Simulation summary

formula	symmetry	functional	formation energy from the elements [eV/atom]
Pt4YBa	F-43m	DFT-r2SCAN	-0.91
half-Heusler ScPtSb	F-43m	DFT-r2SCAN	-1.30
Ta3SnS6	P6322	r2SCAN+rVV10	-1.15
Th2CsAs2P	P3m1	r2SCAN+rVV10	-1.33
β-ZnOHCl	-	DFT-r2SCAN	-1.35
Ta3HfCu3O12	R-3	DFT-r2SCAN	-2.17
CsCuThSe3	Cmcm	DFT-r2SCAN	-1.57
NiMg2Sc	P4mm	DFT-r2SCAN	-0.21
In3MgAs3Te	R3m	r2SCAN+rVV10	-0.46
CdBi2O6	P321	DFT-r2SCAN	-0.99
Hg3Ni	Cmme	DFT-r2SCAN	0.03
MoTi3N5	Cm	DFT-r2SCAN	-1.42
Al7Ni4Se2	R-3m	DFT-r2SCAN	-0.61
GaCoLa	P4/nmm	DFT-r2SCAN	-0.41
Hf2CP	P63/mmc	DFT-r2SCAN	-1.24
BC9N2	Pm	r2SCAN+rVV10	-0.11
BeZnS2	Cm	DFT-r2SCAN	-1.07
TaAlN2	P63/mmc	r2SCANh	-1.42
Sn2CaTe3	Immm	DFT-r2SCAN	-0.80
Al2Na3H9	P63/m	r2SCAN+rVV10	-0.19
MgSr2O2Br2	I4/mmm	r2SCAN+rVV10	-2.77
FeAsO4·H2O	C2/c	r2SCAN+U	-1.41
Zn3HgO4	I-4m2	r2SCAN+rVV10	-1.28
Nd4Si2O7Te2S	I41/amd	DFT-r2SCAN	-2.97